First-principles data

r²SCAN on r²SCAN+rVV10 geometries predicts that a substrate-free ZrO₂ film with a thickness of 3 cation layers, cut parallel to the (001) plane of the polar Pca21 crystal (2 adsorbed H₂O per face in a 27 Å² cell, negative face given 1 H⁺ taken from the positive face, polar direction c) (remark: not checked against measurements) has a surface energy (mean of both faces, relative to the crystal and free H2O at 0 K) of -0.23 J/m2, an energy relative to the bulk monoclinic (P21/c) phase and free H2O at 0 K of -75.8 meV per cation and an energy of the crystal that it was cut from relative to the bulk monoclinic (P21/c) phase of 50.0 meV per cation.
r²SCAN+rVV10 predicts that the reaction [C3H7O]* + Hf(NMe2)4 → NMe2* + [C3H7O]Hf(NMe2)3 (Hf(NMe2)4 = tetrakis(dimethylamido)hafnium) at a full inhibitor layer of isopropanol (bound by iPrOH → C3H7O* + ½ H2; 4.0 per nm²) on clean W(110) (1.48 nm² supercell) (remark: not checked against measurements; a structure isn't fully relaxed; includes a rearrangement of the surface; the top may be a constrained point on the way into the layer) has a transition-state energy (relative to the separated reactants) of 1.84 eV.
PBEsol on r²SCAN geometries gives an added K atom in a-Na₂Si₂O₅ (EF at midgap) (remark: not checked against measurements; a learned potential made the glass) a most stable charge state of 1 e.
ωB97X-D3(BJ) gives gaseous OsCl4 (name: osmium tetrachloride) (remark: a ground state's spin is unsure) a Os-Cl distance (center to ligand) of 2.236 Å, a smallest Cl-Os-Cl angle of 95 degrees and a largest Cl-Os-Cl angle of 146 degrees.